Relaxed structures from a DFT study of the Zr vacancy at the coherent twin boundary through the cations on (111) in ZrN (Fm-3m)

They can include metastable forms and reference structures, such as a clean host or a free molecule. Learned potentials proposed many of the starting structures, and made any amorphous part.

A guest at one site (N126Zr125), relaxed in r2SCAN:
251
Lattice="9.7285 0 0 -4.8643 8.4252 0 0 0 37.2119" pbc="T T T"
Zr 1.621 6.553 1.238
Zr 4.794 0.936 1.276
Zr 8.177 0.936 1.276
Zr 0.035 3.684 1.276
Zr 3.208 3.684 1.276
Zr 6.486 3.745 1.297
Zr -1.656 6.614 1.276
Zr 4.899 6.614 1.276
N -0.061 1.907 2.639
N 3.304 1.907 2.639
N 6.486 1.856 2.559
N -1.607 4.689 2.559
N 1.621 4.685 2.58
N 4.85 4.689 2.559
N -3.243 7.419 2.639
N 0.004 7.487 2.58
N 3.239 7.487 2.58
Zr 0.04 0.023 3.832
Zr 3.203 0.023 3.832
Zr 1.621 2.762 3.832
Zr 6.486 0.011 3.891
Zr 4.919 2.84 3.94
Zr 8.053 2.84 3.94
Zr -0.01 5.611 3.891
Zr 3.253 5.611 3.891
Zr 6.486 5.554 3.94
N 1.621 0.936 5.238
N 4.846 0.922 5.239
N 8.125 0.922 5.239
N 0.021 3.736 5.239
N 3.222 3.736 5.239
N -1.618 6.575 5.239
N 1.621 6.553 5.236
N 4.861 6.575 5.239
N 6.486 3.745 5.312
Zr -0.002 1.873 6.556
Zr 3.245 1.873 6.556
Zr 6.486 1.889 6.56
Zr -1.636 4.672 6.56
Zr 1.621 4.687 6.565
Zr 4.879 4.672 6.56
Zr -3.243 7.487 6.556
Zr 0.006 7.486 6.565
Zr 3.237 7.486 6.565
N 0.003 0.001 7.828
N 3.24 0.001 7.828
N 6.486 0.001 7.834
N -1.616 2.805 7.845
N 1.621 2.805 7.828
N 4.859 2.805 7.845
N -3.243 5.623 7.845
N -0.001 5.616 7.834
N 3.244 5.616 7.834
Zr 1.621 0.936 9.236
Zr 4.863 0.935 9.238
Zr 8.108 0.935 9.238
Zr 0.002 3.744 9.238
Zr 3.241 3.744 9.238
Zr 6.486 3.745 9.249
Zr -1.621 6.555 9.238
Zr 1.621 6.553 9.242
Zr 4.864 6.555 9.238
N 3.244 -0.001 10.641
N 6.486 0 10.642
N 9.727 -0.001 10.641
N -1.62 2.808 10.644
N 1.621 2.81 10.641
N 4.863 2.808 10.644
N -3.243 5.618 10.644
N 0 5.617 10.642
N 3.243 5.617 10.642
Zr 0 1.872 11.922
Zr 3.243 1.872 11.922
Zr 6.486 1.872 11.925
Zr -1.621 4.681 11.925
Zr 1.621 4.681 11.929
Zr 4.864 4.681 11.925
Zr -3.243 7.489 11.922
Zr 0.001 7.489 11.929
Zr 3.242 7.489 11.929
N 1.621 0.936 13.23
N 4.864 0.938 13.232
N 8.107 0.938 13.232
N -0.001 3.744 13.232
N 3.244 3.744 13.232
N 6.486 3.745 13.232
N -1.623 6.552 13.232
N 1.621 6.553 13.231
N 4.866 6.552 13.232
Zr 0.001 0 14.583
Zr 3.242 0 14.583
Zr -1.621 2.808 14.585
Zr 1.621 2.807 14.583
Zr 4.864 2.808 14.585
Zr -3.243 5.617 14.585
Zr 0.002 5.618 14.584
Zr 3.241 5.618 14.584
Zr 1.621 8.423 14.584
N 0 1.872 15.907
N 3.242 1.872 15.907
N 6.486 1.872 15.906
N -1.621 4.681 15.906
N 1.621 4.68 15.908
N 4.864 4.681 15.906
N -3.243 7.49 15.907
N -0.001 7.489 15.908
N 3.243 7.489 15.908
Zr 1.621 0.936 17.22
Zr 4.865 0.937 17.22
Zr 8.106 0.937 17.22
Zr -0.001 3.745 17.22
Zr 3.244 3.745 17.22
Zr 6.486 3.745 17.22
Zr -1.621 6.552 17.22
Zr 1.621 6.553 17.22
Zr 4.864 6.552 17.22
N 0 0 18.548
N 3.243 0 18.548
N 6.486 -0.001 18.549
N -1.622 2.808 18.55
N 1.621 2.808 18.548
N 4.864 2.808 18.55
N -3.243 5.617 18.55
N 0 5.617 18.549
N 3.242 5.617 18.549
Zr 0 1.872 19.879
Zr 3.242 1.872 19.879
Zr 6.486 1.873 19.878
Zr -1.622 4.68 19.878
Zr 1.621 4.68 19.879
Zr 4.865 4.68 19.878
Zr -3.243 7.49 19.879
Zr -0.001 7.489 19.879
Zr 3.244 7.489 19.879
N 1.621 0.936 21.193
N 4.864 0.936 21.192
N 8.107 0.936 21.192
N 0 3.745 21.192
N 3.243 3.745 21.192
N 6.486 3.745 21.192
N -1.621 6.553 21.192
N 1.621 6.553 21.192
N 4.864 6.553 21.192
Zr 0 0 22.514
Zr 3.243 0 22.514
Zr 6.486 0.001 22.514
Zr -1.621 2.808 22.514
Zr 1.621 2.809 22.514
Zr 4.864 2.808 22.514
Zr -3.243 5.617 22.514
Zr -0.001 5.616 22.514
Zr 3.243 5.616 22.514
N 0 1.872 23.866
N 3.243 1.872 23.866
N 6.486 1.872 23.866
N -1.622 4.681 23.866
N 1.621 4.681 23.866
N 4.864 4.681 23.866
N -3.243 7.489 23.866
N 0.001 7.489 23.866
N 3.242 7.489 23.866
Zr 1.621 0.936 25.174
Zr 4.864 0.937 25.174
Zr 8.107 0.937 25.174
Zr 0 3.744 25.174
Zr 3.243 3.744 25.174
Zr 6.486 3.745 25.173
Zr -1.622 6.553 25.174
Zr 1.621 6.553 25.173
Zr 4.865 6.553 25.174
N 0 0 26.458
N 3.243 0 26.458
N -1.621 2.808 26.455
N 1.621 2.809 26.458
N 4.864 2.808 26.455
N -3.243 5.617 26.455
N 0.001 5.617 26.456
N 3.242 5.617 26.456
N 1.621 8.424 26.456
Zr 0.001 1.872 27.86
Zr 3.242 1.872 27.86
Zr 6.486 1.872 27.86
Zr -1.621 4.681 27.86
Zr 1.621 4.681 27.859
Zr 4.864 4.681 27.86
Zr -3.243 7.49 27.86
Zr 0 7.489 27.859
Zr 3.243 7.489 27.859
N 6.486 0.002 29.263
N -1.623 2.809 29.258
N 1.621 2.811 29.266
N 4.865 2.809 29.258
N -3.243 5.616 29.258
N -0.002 5.616 29.263
N 3.245 5.616 29.263
N -1.62 8.424 29.266
N 4.862 8.424 29.266
Zr 1.621 0.936 30.541
Zr 4.864 0.943 30.54
Zr 8.107 0.943 30.54
Zr -0.006 3.741 30.54
Zr 3.249 3.741 30.54
Zr 6.486 3.745 30.55
Zr -1.627 6.549 30.54
Zr 4.87 6.549 30.54
Zr 1.621 6.553 30.527
N 6.486 1.866 31.847
N -1.616 4.684 31.847
N 1.621 4.678 31.842
N 4.859 4.684 31.847
N -0.002 7.49 31.842
N 3.245 7.49 31.842
N 0.005 1.869 31.859
N 3.238 1.869 31.859
N -3.243 7.495 31.859
Zr 6.486 0.001 33.198
Zr 1.621 2.811 33.214
Zr 4.871 2.812 33.204
Zr 8.101 2.812 33.204
Zr -0.001 5.616 33.198
Zr 3.244 5.616 33.198
Zr 6.486 5.609 33.204
Zr -1.619 8.424 33.214
Zr 4.862 8.424 33.214
N 1.621 0.936 34.532
N 4.848 0.946 34.533
N 8.123 0.946 34.533
N 0 3.725 34.533
N 3.243 3.725 34.533
N 6.486 3.745 34.543
N -1.638 6.562 34.533
N 1.621 6.553 34.47
N 4.881 6.562 34.533
Zr 6.486 1.859 35.834
Zr -1.61 4.687 35.834
Zr 1.621 4.717 35.786
Zr 4.852 4.687 35.834
Zr 0.031 7.471 35.786
Zr 3.211 7.471 35.786
Zr 0.035 1.852 35.897
Zr 3.208 1.852 35.897
Zr -3.243 7.529 35.897
N 1.621 2.889 37.107
N -1.551 8.385 37.107
N 4.794 8.385 37.107
N 6.486 0.008 37.168
N 4.868 2.81 37.164
N 8.104 2.81 37.164
N -0.007 5.613 37.168
N 3.249 5.613 37.168
N 6.486 5.613 37.164
